## Si2N2O, recoiling O atom, sinoite structure, axes c < b < a, bonded to 2 Si, 200-atom cell at 0 K, kicked about 3° off [100], 18° from pointing at a bonded neighbour, on a line that passes 0.5 Å from the Si atom 1.6 Å ahead
r2SCAN molecular dynamics results
remark: this method missed its lab check in oxides; from the kinematics of one head-on collision with a free atom
lowest H ion impact energy that can deliver the threshold recoil for any residual damage: 153 eV
lowest He ion impact energy that can deliver the threshold recoil for any residual damage: 53.4 eV
lowest B ion impact energy that can deliver the threshold recoil for any residual damage: 35.5 eV
lowest F ion impact energy that can deliver the threshold recoil for any residual damage: 34.5 eV
lowest Ar ion impact energy that can deliver the threshold recoil for any residual damage: 41.9 eV
lowest As ion impact energy that can deliver the threshold recoil for any residual damage: 59.0 eV

## WS₂ (tungsten disulfide), W PKA, 2H phase, S coordination 6, 150 atoms, 0 K, r2SCAN+rVV10 a and c, Miller-Bravais recoil direction [-1 0.5 0.5 0.29], 24° from the nearest bond, impact parameter 1.0 Å relative to the S atom 2.2 Å ahead
r2SCAN molecular dynamics results
remark: not checked against measurements; from the kinematics of one head-on collision with a free atom
lowest H ion impact energy that can deliver the threshold recoil for any residual damage: 908 eV
lowest He ion impact energy that can deliver the threshold recoil for any residual damage: 236 eV
lowest B ion impact energy that can deliver the threshold recoil for any residual damage: 93.9 eV
lowest F ion impact energy that can deliver the threshold recoil for any residual damage: 58.0 eV
lowest Ar ion impact energy that can deliver the threshold recoil for any residual damage: 33.6 eV
lowest As ion impact energy that can deliver the threshold recoil for any residual damage: 23.9 eV